Computed values

| formula | space group | system | theory | remark | result |
|---|---|---|---|---|---|
| a-InGaZnO (In:Ga:Zn = 1:1:2) | - | In atom (bonded to 6 O; 3.69 Å from the defect) at an O vacancy (charge 0; the missing O was bonded to 1 In, 1 Ga and 2 Zn; nearest metals In at 1.5 Å, Zn at 2.2 Å, Zn at 2.3 Å, Ga at 2.7 Å and Zn at 3.5 Å) | DFT-r2SCAN | not checked against measurements; a learned potential made the glass; with the core hole its sign may differ | In 1s BE shift (initial state only) vs. mean In BE of the defect-free film -0.17 eV; defect-induced initial-state shift in the In 1s binding energy of the same atom 0.07 eV |
| low-density amorphous InGaZnO4 (5.24 g/cm³) | - | O atom (bonded to 1 In, 1 Ga and 1 Zn; 3.54 Å from the defect) at an O vacancy holding one H (charge -1; as H on metal; the missing O was bonded to 2 Ga and 1 Zn; nearest metals Ga at 2.0 Å, Ga at 2.2 Å, In at 2.6 Å, Zn at 2.6 Å and Ga at 3.3 Å) | DFT-r2SCAN | such values missed their lab check; a learned potential made the glass; it may ionize in a larger cell; metals trap two of the electrons, and in HSE06 such forms are almost never as stable as charge +1 | ¹⁷O NMR quadrupolar coupling parameter C_Q 6.31 MHz; EFG asymmetry parameter η 0.47 |
| electron-impact cracking of CH2Br gas to CHBr⁺ + H + 2e⁻ | - | - | r2SCAN-D4//ωB97X-D3(BJ) | not checked against measurements | thermodynamic threshold energy at 0 K 13.35 eV |
| hydrogen transfer from adsorbed CH3NH2 to the Si-terminated (10-11) surface of hexagonal MoSi2 to form adsorbed CH2NH2 | - | - | harmonic transition-state theory on RPBE//rev-vdW-DF2 | the surface itself rearranges | log₁₀(k_−1/s⁻¹), reverse step, per site with θ = 1 for each reacting adsorbate, T = 300 °C 1.2 |
| zinc blende AlN with Zn on 25% of the cation sites and Si on 25% of the cation sites | - | stress-free, one quasi-random Al24Zn12Si12N48 cell | r2SCAN+rVV10 | - | effective coordination number (ECN) of N 3.6; mean interatomic distance from N to its bonded neighbors 1.856 Å |
| the reaction cyclo[CH2CH2CH2CH2CH]* → cyclo[CH2CH2CH2CHCH]* + H* on Al/Sc-terminated Al3Sc(111) | - | - | RPBE//rev-vdW-DF2 | not checked against measurements | reaction energy with each species adsorbed separately 0.23 eV |
| gaseous PhNMe2⁺ | - | doublet, cation of: N,N-dimethylaniline | ωB97X-D3(BJ) | - | q_Hirshfeld per CH3 group 0.23 e; net Hirshfeld charge on the N atom 0.03 e; Hirshfeld charge q of the C atom without C–H bonds 0.08 e; least positive CH fragment charge (Hirshfeld) 0.07 e; most positive CH group charge (Hirshfeld) 0.12 e; spin population on each CH3 group (Hirshfeld) 0.05 |
| amorphous-phase Ga2O3 | - | Ga atom (neighbours O at 1.79, 1.85, 1.94 and 2.07 Å; nearest metal Ga at 3.01 Å; 2.43 Å from the defect) at an O vacancy (charge +2; the missing O was bonded to 3 Ga; nearest metals Ga at 2.4 Å, Ga at 2.5 Å, Ga at 2.6 Å, Ga at 3.5 Å and Ga at 3.5 Å) | r2SCAN ΔSCF | not checked against measurements; a learned potential made the glass; includes a lasting rearrangement of the glass; without the cell's charged background, about 0.2 eV higher per unit of positive charge | gallium 2p core-level binding energy minus its mean value in the film without defects 1.15 eV |
| TaN(10-11) surface reaction H2O* → OH* + H* (ε phase, N-terminated slab) | - | - | optB88-vdW//rev-vdW-DF2 | the same calculation in rev-vdW-DF2 missed its lab check | forward activation barrier from the adsorbed reactant 0.19 eV; transition-state energy relative to the gas-phase reactant -1.12 eV |
| pair of neutral Hg and Bi atoms in vacuum | - | lowest state found, referenced to the free atoms | scalar-relativistic Hartree-Fock | not checked against measurements; lacks spin-orbit coupling, which matters here | E_int at R = 2 Å 7.973 eV; E_int at R = 2.2 Å 3.979 eV; E_int at R = 2.4 Å 1.993 eV; E_int at R = 2.6 Å 1.062 eV; E_int at R = 2.8 Å 0.621 eV; E_int at R = 3 Å 0.398 eV |
| NiSi | Pnma | interstitial Li | DFT-r2SCAN | - | net Bader charge of lithium 0.77 e; local magnetic moment on Li 0.0 Bohr magnetons; relaxation volume ΔV_rel 9.5 Å^3; minimum Li-Si distance 2.13 Å; minimum Li-Ni distance 2.16 Å |
| gas-phase dissociation SeCl(SMe)⁻ → Se(SMe)⁻ + Cl | - | - | ωB97M-V//ωB97X-D3(BJ) | not checked against measurements | dissociation energy (T = 0 K) 2.24 eV |
| clean NiAl(110) surface | - | surface Al atom (bonded to 6 Ni and 4 Al, and to O of the adsorbate; 0.1 Å above the adsorbate-free surface's top heavy atom) beside intact adsorbed H2O2, surface concentration Γ = 1.08 nm⁻² | PBEsol ΔSCF on r2SCAN+rVV10 geometries | its lab check passed, but had no case like this; its calibration, in a metal, may not carry over; at best metastable, as a reacted form is lower | Al 2p3/2 binding energy (referenced to the Fermi level, calibrated to one measured line) 72.77 eV |
| Ti substituting for Si at the metastable form of the coincidence interface of C54 TiSi2(001) with N-terminated wurtzite AlN(000-1) | - | 0.79 nm² per antisite atom, 4:9 coincidence of surface unit cells, 0.1° in-plane rotation, strain in AlN of 2.5% and 1.9%, a-axis shortest and c-axis longest | RPBE | not checked against measurements; an idealized interface, with no sites tried inside the AlN; the clean interface may be only metastable | solute segregation energy to the energetically preferred site from a substitutional site in bulk TiSi2 (negative if bound) -1.72 eV |
| gas-phase dissociative electron attachment e⁻ + TiCl3(SMe) → TiCl3⁻ + SMe | - | - | B2GP-PLYP-D3(BJ)//ωB97X-D3(BJ) | not checked against measurements | thermodynamic threshold energy at 0 K 0.95 eV |
| La3Ga | Pm-3m | r2SCAN structure | r2SCAN + SOC | the lattice has imaginary phonons at 295 K in one or more functionals | v_F (Fermi-surface average) 3.96 ×10⁵ m/s |
| pseudomorphic Ru on Ni(100) | - | 2 monolayers | r2SCAN+rVV10 | - | Φ 5.14 eV; shortest interfacial bond length to substrate Ni 2.58 Å; Bader partial charge per atom in the first layer 0.05 e; absolute Hirshfeld spin moment per atom of the top layer 0.12 Bohr magnetons; first moment of the top layer's d-projected DOS relative to E_F -1.86 eV |
| bare CoSi2(111), ending in a Si-Co-Si trilayer | - | surface Si atom (bonded to 3 Co and 2 Si, and to N of the adsorbate; level with the adsorbate-free surface's top heavy atom; one of 2 alike) beside reacted Sn(NMe2)4 (split into C6H18N3Sn (on Co and Si) and C2H6N (on Si)), coverage 0.91 per nm² | r2SCAN on r2SCAN+rVV10 geometries | other products may be lower | net Bader charge of the silicon atom in the ground state 0.96 e; Bader charge of Si with the core hole (hole charge included) 0.09 e |
| a-InGaZnO (In:Ga:Zn = 10:1:1) | - | O atom (bonded to 3 In and 1 Zn at 1.96 to 2.25 Å), sample 2, generated by quenching, no defect introduced | r2SCAN with semicore states | such values missed their lab check; a learned potential made the glass | ¹⁷O NMR quadrupolar coupling parameter C_Q 2.48 MHz |
| the gas-phase dissociation InCl2(OCH2CF3) → InCl2 + OCH2CF3 | - | - | B2GP-PLYP-D3(BJ)//ωB97X-D3(BJ) | not checked against measurements | bond dissociation energy (BDE) at 0 K 3.15 eV |
| gaseous WCl5 | - | name: tungsten pentachloride | PBE0-D3(BJ)//ωB97X-D3(BJ) | not checked against measurements | VIE 8.68 eV; adiabatic ionisation energy 8.55 eV; VEA 3.08 eV; electron affinity (adiabatic) 3.30 eV; vertical photodetachment energy of the anion 3.54 eV |
| IrSi deposition on the Si-terminated (011) face of IrSi (indexed with b < a < c) by thermal ALD with successive exposures to IrH(PF3)4, SiCl4 and H2 | - | doses: 10 Pa for 2 s then 100 Pa for 10 s then 100 Pa for 10 s, with 5 s purges | a mean-field microkinetic model on rev-vdW-DF2 (worse than guessing on published processes) | this model missed its lab check; growth from the precursor alone may be false; some by-products' volatility is assumed; saturation is unsure, as dense layers rebuild the surface; no growth of IrSi, with solid IrP2 favoured; that may be false, as this functional puts deposition too far uphill | net Ir atom uptake per ALD cycle at 100 °C 0.00 atoms/nm²; net Si atom uptake per ALD cycle at 100 °C 0.00 atoms/nm²; net Ir atom uptake per ALD cycle at 200 °C 0.00 atoms/nm²; net Si atom uptake per ALD cycle at 200 °C 0.00 atoms/nm² |
| CF4_ads on ruthenium (0001) | - | - | rev-vdW-DF2 | this method missed its lab check on binding energies | free energy of adsorption with harmonic vibrational contributions at 200 °C and 10 Pa 0.90 eV; free energy of adsorption with harmonic vibrational contributions at 300 °C and 10 Pa 1.10 eV; free energy of adsorption with harmonic vibrational contributions at 400 °C and 10 Pa 1.30 eV |
| clean (0001) facet of Co | - | reaction [C4H7O]* + HfCl4 → Cl* + [C4H7O]HfCl3* at a full inhibitor layer of butanal (bound by butanal → C4H7O* + ½ H2; 6.1 per nm²), 1.47 nm² periodic slab, gas held at 10 Pa | transition-state theory on optB88-vdW//r2SCAN+rVV10 | not checked against measurements; a higher saddle may lie on the way; from a constrained structure, not a true saddle; the top may be a constrained point on the way into the layer; with estimated vibrations | Arrhenius parameter E_a for the rate constant from the adsorbed state at 250 °C 3.02 eV; base-10 logarithm of the unimolecular rate constant from the adsorbed state in s⁻¹ at 250 °C -17.0; lg(k_rev/s⁻¹), T = 250 °C 5.8; log10 of the forward rate per site in s⁻¹ at 250 °C, ignoring the reverse reaction -25.9 |